First-principles data

| Formula | Symmetry | Case | Theory | Result |
|---|---|---|---|---|
| Cu1 Ge1 S3 Y1 | P2_1/m, no. 11 | - | DFT-HSE06 | crystal density 4.187 g/cc; ⟨dNN⟩ 2.422 Å; lattice parameter along the a axis 4.055 Å; lattice constant b 10.25 Å; c lattice constant 6.429 Å; conventional unit cell angle β 107.4 deg |
| Al2 Cu3 Zn1 | P4/mmm, no. 123 | - | DFT-PBEsol | crystal density 6.728 g/cc; ⟨dNN⟩ 2.547 Å; lattice parameter along the a axis 3.021 Å; c lattice constant 8.382 Å; minimum pair distance r_min around Cu sites 2.542 Å |
| B1 Ca1 Pb2 Ru2 | P4/mmm, no. 123 | - | DFT-r2SCAN | crystal density 9.390 g/cc; ⟨dNN⟩ 2.523 Å; lattice parameter along the a axis 4.250 Å; c lattice constant 6.535 Å; ⟨d⟩ from the Pb site to its 5 NNs 2.808 Å |
| Cu1 Li1 P1 Rb1 | P2_1/m, no. 11 | - | DFT-HSE06 | crystal density 3.192 g/cc; ⟨dNN⟩ 2.590 Å; lattice parameter along the a axis 6.183 Å; lattice constant b 4.908 Å; c lattice constant 6.428 Å; conventional unit cell angle β 94.49 deg |
| C4 Nb2 Ta1 W1 | R-3m, no. 166 | ordered R-3m structure with 20% unlike-atom pairs | DFT-r2SCAN | crystal density 11.31 g/cc; ⟨dNN⟩ 2.210 Å; lattice parameter along the a axis 3.144 Å; c lattice constant 61.57 Å |
| ordered Zn0.4Cd0.2Hg0.4Se0.4Te0.6 | P1, no. 1 | ordered P1 structure with 54% unlike-atom pairs | DFT-PBEsol | crystal density 6.724 g/cc; ⟨dNN⟩ 2.587 Å; lattice parameter along the a axis 7.532 Å; lattice constant b 8.748 Å; c lattice constant 9.736 Å |
| LaIr3B | Pm-3m | - | DFT-PBEsol | crystal density 15.60 g/cc; ⟨dNN⟩ 2.307 Å; lattice parameter along the a axis 4.261 Å; ⟨d⟩ from the La site to its 12 NNs 3.013 Å |
| Ba4N2S | Fd-3m | - | DFT-r2SCAN | crystal density 4.620 g/cc; ⟨dNN⟩ 2.835 Å; lattice parameter along the a axis 12.05 Å; ⟨d⟩ from the N site to its 6 NNs 2.807 Å |
| Cl6 In1 Na3 | R3, no. 146 | - | DFT-HSE06 | crystal density 2.580 g/cc; ⟨dNN⟩ 2.606 Å; lattice parameter along the a axis 6.917 Å; c lattice constant 18.48 Å; ⟨d⟩ from the In site to its 6 NNs 2.537 Å |
| Sn2STe | R-3m | - | r2SCAN+rVV10 | crystal density 5.942 g/cc; ⟨dNN⟩ 2.977 Å; lattice parameter along the a axis 4.297 Å; c lattice constant 20.82 Å; minimum pair distance r_min around Sn sites 2.924 Å |
| Cr1 Cu3 Ti4 | P4/mmm, no. 123 | - | DFT-PBEsol | crystal density 6.486 g/cc; ⟨dNN⟩ 2.609 Å; lattice parameter along the a axis 3.012 Å; c lattice constant 12.25 Å; ⟨d⟩ from the Cu site to its 8 NNs 2.645 Å |
| I6 In2 Zr1 | R-3, no. 148 | - | r2SCAN+rVV10 | crystal density 4.969 g/cc; ⟨dNN⟩ 2.987 Å; lattice parameter along the a axis 8.054 Å; c lattice constant 19.32 Å; mean radius of the first coordination shell around the iodine site 2.869 Å |